Simulation summary

Compound, Space group, Case, Functional, Remark, Result
MoSi2N4, P63/mmc, (0001) surface, DFT (r2SCAN), -, ionization energy 5.36 eV
SnGa4MgTe4I4, No. 156, -, HSE06 with spin-orbit coupling, -, band gap by HSE06 with spin-orbit coupling 1.38 eV
NbNaTe2, No. 194, -, r2SCAN+rVV10, -, density 6.15 g/cm³; cohesive energy 3.99 eV/atom
Ni3Zn2O8 (0001) surface, No. 166, on: cation, r2SCAN+U, -, adsorption energy of H2O on a metal or metalloid ion -0.82 eV; adsorption energy of NH3 on a metal or metalloid ion -1.19 eV; adsorption energy of H2O on a metal or metalloid ion less that of NH3 0.37 eV
NbTa3Si2 (112) surface, No. 65, -, DFT (r2SCAN), -, surface energy 2.74 J/m²
WMoSe2S2, P3m1, (10-13) surface, r2SCAN+rVV10, may be polar, surface energy 1.22 J/m²
lithium zirconium nitride, No. 164, -, DFT (r2SCAN), -, shear modulus 122 GPa; Young's modulus 285 GPa
Na3SbTe3, No. 198, -, hybrid DFT (HSE06), -, calculated least direct gap 2.13 eV
Th3Ba2As3S2, No. 139, -, r2SCAN+rVV10, -, density 7.33 g/cm³; energy above competing phases 67 meV/atom; cohesive energy 5.76 eV/atom; states at Fermi level 0.40 per eV per atom
Ni3Lu4Si2PI, No. 187, -, DFT (r2SCAN), -, formation energy -1.01 eV per atom
BiNbO5, Cc, -, hybrid DFT (HSE06), -, calculated least direct gap 2.21 eV
LuAP (10-10) surface, No. 194, -, DFT (r2SCAN), -, ionization energy 5.55 eV
CaY5RuIr3Ge2Si4, Cm, -, DFT (r2SCAN), -, shear modulus 73 GPa; Young's modulus 179 GPa
HgBaS2, No. 26, -, r2SCAN+rVV10, -, shear modulus 20 GPa; Young's modulus 51 GPa
In2W2O7, P21/c, (010) surface, r2SCAN+U+rVV10, -, surface energy 0.30 J/m²
MgSbTe2I, No. 166, -, r2SCAN+rVV10, -, magnetic moment 0.00 μB per atom
SiB31P32, No. 215, -, r2SCAN+rVV10, -, density 2.98 g/cm³; energy above competing phases 30 meV/atom; cohesive energy 5.36 eV/atom; states at Fermi level 0.09 per eV per atom
Nd2Cs2Se3S, No. 166, -, "the study of doping limits (r2SCAN+rVV10, against HSE06's band edges)", -, p-type doping limit above the valence-band top -0.09 eV; n-type doping limit below the conduction-band bottom -0.80 eV; higher doping limit -0.09 eV
Cr3Fe2O12, No. 2, -, r2SCAN+U+rVV10, -, magnetic moment 0.00 μB per atom
VTaO5, No. 63, -, G₀W₀@r2SCAN, -, least direct gap by G0W0 from r2SCAN 4.22 eV; excess of the least direct gap over the band gap by G0W0 from r2SCAN 0.06 eV
PdIr5RhMn5Cr (001) surface, No. 123, -, DFT (r2SCAN), -, adsorption energy of O by r2SCAN -1.23 eV; adsorption energy of N by r2SCAN -1.35 eV; adsorption energy of N less that of O by r2SCAN -0.13 eV
MnGeO3, I41/a, -, hybrid DFT (HSE06), -, formation energy -1.81 eV per atom
Mo6Mg3K2O16, No. 164, -, DFT (r2SCAN), -, shear modulus 56 GPa; Young's modulus 145 GPa
CaSrLi3PN4, No. 4, -, "an estimate of Ce³⁺'s light (r2SCAN+U ΔSCF and a learned potential's force constants, scaled to measurement)", -, estimated energy of Ce³⁺'s 5d-4f emission 1.31 eV